formula, symmetry, theory, result
Au5Cu5Ca2, Pmmm, r²SCAN, mean Bader basin volume (Ca) 13.7 Å³; mean Bader basin volume (Cu) 14.8 Å³; mean Bader basin volume (Au) 21.9 Å³
ScY2Na3S6, C2/m, r²SCAN, mean Bader basin volume (Na) 9.2 Å³; mean Bader basin volume (Y) 14.2 Å³; mean Bader basin volume (Sc) 10.3 Å³; mean Bader basin volume (S) 32.6 Å³
Pd3AuSn2, Pmc21, r²SCAN, mean Bader basin volume (Pd) 17.4 Å³; mean Bader basin volume (Au) 19.5 Å³; mean Bader basin volume (Sn) 16.5 Å³
Tb4PtGa12, Im-3m, r²SCAN, mean Bader basin volume (Tb) 17.1 Å³; mean Bader basin volume (Pt) 24.0 Å³; mean Bader basin volume (Ga) 18.5 Å³
AlZnRhZr, F-43m, r²SCAN, mean Bader basin volume (Zr) 13.4 Å³; mean Bader basin volume (Rh) 24.1 Å³; mean Bader basin volume (Zn) 15.8 Å³; mean Bader basin volume (Al) 10.1 Å³
Bi4ZnAg3Ba2, P-4m2, r2SCAN+rVV10, mean Bader basin volume (Ba) 29.3 Å³; mean Bader basin volume (Ag) 24.0 Å³; mean Bader basin volume (Zn) 19.8 Å³; mean Bader basin volume (Bi) 34.1 Å³
D022 ZrAl3, I4/mmm, r²SCAN, mean Bader basin volume (Zr) 16.5 Å³; mean Bader basin volume (Al) 17.8 Å³
NpTl2KBr6, P21/c, r2SCAN+U, mean Bader basin volume (K) 22.2 Å³; mean Bader basin volume (Tl) 34.2 Å³; mean Bader basin volume (Np) 22.1 Å³; mean Bader basin volume (Br) 42.7 Å³
PtLa2LiO6, P21/c, r²SCAN, mean Bader basin volume (Li) 2.9 Å³; mean Bader basin volume (La) 17.6 Å³; mean Bader basin volume (Pt) 11.3 Å³; mean Bader basin volume (O) 12.4 Å³
CuMgGe2O6, C2/c, r2SCAN+U, mean Bader basin volume (Cu) 8.9 Å³; mean Bader basin volume (Mg) 4.8 Å³; mean Bader basin volume (Ge) 7.8 Å³; mean Bader basin volume (O) 13.5 Å³
Hf2CrNi9, P4/mmm, r²SCAN, mean Bader basin volume (Hf) 11.8 Å³; mean Bader basin volume (Cr) 10.0 Å³; mean Bader basin volume (Ni) 12.4 Å³
K2IrTa3O12, R-3m, r²SCAN, mean Bader basin volume (K) 24.5 Å³; mean Bader basin volume (Ir) 10.0 Å³; mean Bader basin volume (Ta) 8.9 Å³; mean Bader basin volume (O) 15.7 Å³
CuVTi2N, P4/mmm, r²SCAN, mean Bader basin volume (Ti) 10.6 Å³; mean Bader basin volume (V) 12.1 Å³; mean Bader basin volume (Cu) 20.6 Å³; mean Bader basin volume (N) 10.8 Å³
Ga5Cu3Ca2, Ibam, r²SCAN, mean Bader basin volume (Ca) 13.9 Å³; mean Bader basin volume (Cu) 17.7 Å³; mean Bader basin volume (Ga) 19.4 Å³
Pd4CoFe, C2/m, r²SCAN, mean Bader basin volume (Fe) 10.7 Å³; mean Bader basin volume (Co) 11.2 Å³; mean Bader basin volume (Pd) 15.5 Å³
Rb2PaB2O6, R-3m, r²SCAN, mean Bader basin volume (Rb) 23.8 Å³; mean Bader basin volume (Pa) 17.7 Å³; mean Bader basin volume (B) 1.7 Å³; mean Bader basin volume (O) 16.6 Å³
Ir3RuLa2Si4, P-4m2, r²SCAN, mean Bader basin volume (La) 19.4 Å³; mean Bader basin volume (Ru) 18.8 Å³; mean Bader basin volume (Ir) 23.5 Å³; mean Bader basin volume (Si) 12.0 Å³
AlVB4, Immm, r²SCAN, mean Bader basin volume (V) 8.6 Å³; mean Bader basin volume (Al) 3.9 Å³; mean Bader basin volume (B) 9.1 Å³
Hf2PdZn16, R3m, r²SCAN, mean Bader basin volume (Hf) 16.7 Å³; mean Bader basin volume (Pd) 18.3 Å³; mean Bader basin volume (Zn) 14.1 Å³
HgZnS2, R3m, r²SCAN, mean Bader basin volume (Hg) 24.0 Å³; mean Bader basin volume (Zn) 13.9 Å³; mean Bader basin volume (S) 26.2 Å³
InS, Immm, r2SCAN+rVV10, mean Bader basin volume (In) 22.3 Å³; mean Bader basin volume (S) 29.3 Å³
MoCs2O2S2, C2/c, r2SCAN+rVV10, mean Bader basin volume (Cs) 36.1 Å³; mean Bader basin volume (Mo) 12.8 Å³; mean Bader basin volume (O) 18.0 Å³; mean Bader basin volume (S) 35.8 Å³
ordered Ta0.5Nb0.5P, Imm2, r²SCAN, mean Bader basin volume (Ta) 14.1 Å³; mean Bader basin volume (Nb) 13.8 Å³; mean Bader basin volume (P) 17.8 Å³
Zn3Ca2Si, Fmmm, r²SCAN, mean Bader basin volume (Ca) 14.0 Å³; mean Bader basin volume (Zn) 22.6 Å³; mean Bader basin volume (Si) 28.6 Å³